Simulation summary

[PET-MAD-S 1.6 (machine-learned potential)] AlB2-type YB2 in P6/mmm, biaxially strained by -0.75% in the (10-10) plane: energy relative to the unstrained cell = 1.443 meV/atom, mean in-plane stress, positive in tension = -2.605 GPa